First-principles data

When the gas-phase reaction As(OMe)3 → AsH(OMe)2 + HCHO is calculated with CCSD(T)//PBE0-D3(BJ) (remark: not checked against measurements), the ΔH‡ (298 K), one step is 226.3 kJ mol⁻¹.
When the addition channel of the gas-phase RuOF4 + HCl reaction leading to Ru(OH)ClF4 is calculated with PW6B95-D3(BJ)//ωB97X-D3(BJ) (remark: not checked against measurements; a structure keeps a stray imaginary mode; spin-contaminated), the enthalpy of activation at 298 K (singlet pathway, from separated reactants) is 139.2 kJ mol⁻¹.
We ran rev-vdW-DF2//PBE0-D3(BJ) on the gas-phase reaction Al(C2H5)2Cp → AlH(C2H5)Cp + C2H4 (remark: the same calculation in ωB97M-V missed its lab check on main-group barriers) and found that its enthalpy of activation at 298 K for a single step is 132.2 kJ mol⁻¹.
We ran r2SCAN+rVV10//PBE0-D3(BJ) on the gas-phase reaction Al(CH3CH(CH2)CH3)2(CH2CHCH2) → AlH(CH3CH(CH2)CH3)(CH2CHCH2) + CH3C(CH2)CH3 (remark: the same calculation in ωB97M-V missed its lab check on main-group barriers; the saddle lies below the separated products; a bond opens before this saddle, over an unknown barrier) and found that its enthalpy of activation at 298 K for a single step is 101.8 kJ mol⁻¹.
When the gas-phase reaction Si(NEt2)4 → Si(NHEt)(NEt2)3 + C2H4 is calculated with r2SCAN-D4//PBE0-D3(BJ) (remark: not checked against measurements), the ΔH‡ (298 K), one step is 279.9 kJ mol⁻¹.
We ran PW6B95-D3(BJ)//ωB97X-D3(BJ) on the gas-phase reaction Hf(MeCp)2(CH3)2 + Si(OH)2(OSiH3)2 → Hf(OSi(OH)(OSiH3)2)(MeCp)(CH3)2 + MeCpH (second reactant: a molecular model of a geminal silanol; surface modeled: silica; MeCpH: 1-methylcyclopentadiene) (remark: not checked against measurements; part of the path wasn't followed, so the barrier may be higher) and found that its enthalpy of activation at 298 K (singlet pathway, from separated reactants) is 51.9 kJ mol⁻¹.
We ran PW6B95-D3(BJ)//ωB97X-D3(BJ) on the gas-phase reaction CoCp(CO) + SiF(OH)(OSiH3)2 → CoH(OSiF(OSiH3)2)Cp(CO) (second reactant: a molecular model of a silanol beside a fluoride; surface modeled: silica) (remark: not checked against measurements) and found that its enthalpy of activation at 298 K (singlet pathway, from separated reactants) is 85.2 kJ mol⁻¹.
When the gas-phase reaction AlMe3 + H2O → AlMe2(OH) + CH4 is calculated with ωB97M-V//PBE0-D3(BJ) (remark: not checked against measurements; the reactants first form a complex; the barrier from the reactants' complex may be much higher), the one-step barrier height in enthalpy at 298 K with respect to the free reactants is -12.0 kJ mol⁻¹, the GTS − ΣG(separated reactants) at 298 K and 1 bar, one step is 33 kJ mol⁻¹, the GTS − ΣG(separated reactants) at 500 K and 1 bar, one step is 62 kJ mol⁻¹ and the GTS − ΣG(separated reactants) at 700 K and 1 bar, one step is 91 kJ mol⁻¹.
We ran PW6B95-D3(BJ)//ωB97X-D3(BJ) on the gas-phase ligand-exchange reaction CuCl + SiH2Cl2 → CuH + SiHCl3 (remark: not checked against measurements; the saddle lies below the separated products) and found that its enthalpy of activation at 298 K (singlet pathway, from separated reactants) is 23.3 kJ mol⁻¹.
We ran ωB97M(2)//PBE0-D3(BJ) on the gas-phase reaction Zr(NHEt)(NMe2)3 → ZrH(NMe2)3 + HN=CHMe (remark: not checked against measurements; the saddle lies below the separated products) and found that its ΔH‡ (298 K), one step is 160.2 kJ mol⁻¹.
We ran r2SCAN-D4//ωB97X-D3(BJ) on the protonolysis reaction TiBr4(g) + HI(g) → TiBr3I(g) + HBr(g) (remark: the same calculation in ωB97M-V missed its lab check on activation energies) and found that its enthalpy of activation at 298 K (singlet pathway, from separated reactants) is 50.2 kJ mol⁻¹.
We ran PBE0-D3(BJ) on the gas-phase reaction GaF3 + H2S → GaF2(SH) + HF (remark: not checked against measurements; the saddle lies below the separated products; the reactants first form a complex; the barrier from the reactants' complex may be much higher) and found that its one-step barrier height in enthalpy at 298 K with respect to the free reactants is -43.0 kJ mol⁻¹ and its entropy of activation at 298 K and 1 bar (elementary step, from separated reactants) is -141 J/(mol K).
When the formation of IrF5 and HF from IrF6 and a free H atom via gas-phase abstraction is calculated with ωB97M-V//ωB97X-D3(BJ) (remark: this method missed its lab check on activation energies; spin-contaminated; part of the path wasn't followed, so the barrier may be higher; strong spin-orbit coupling is left out), the TS enthalpy relative to isolated reactants (triplet surface, T = 298 K) is 1.3 kJ mol⁻¹.
When the gas-phase reaction AlHMe2 + H2O → AlHMe(OH) + CH4 is calculated with ωB97M-V//PBE0-D3(BJ) (remark: not checked against measurements; the reactants first form a complex; the barrier from the reactants' complex may be much higher), the one-step barrier height in enthalpy at 298 K with respect to the free reactants is -12.1 kJ mol⁻¹, the GTS − ΣG(separated reactants) at 298 K and 1 bar, one step is 34 kJ mol⁻¹, the GTS − ΣG(separated reactants) at 500 K and 1 bar, one step is 64 kJ mol⁻¹ and the GTS − ΣG(separated reactants) at 700 K and 1 bar, one step is 94 kJ mol⁻¹.
We ran ωB97M(2)//PBE0-D3(BJ) on the gas-phase reaction BH2(NEt2) → BH + HNEt2 (remark: not checked against measurements; the saddle lies below the separated products; the program warned about an electronic state) and found that its ΔH‡ (298 K), one step is 442.2 kJ mol⁻¹.
We ran r2SCAN-D4//PBE0-D3(BJ) on the gas-phase reaction SnI4 + HF → SnFI3 + HI (remark: not checked against measurements; the barrier from the reactants' complex may be much higher) and found that its one-step barrier height in enthalpy at 298 K with respect to the free reactants is 68.6 kJ mol⁻¹.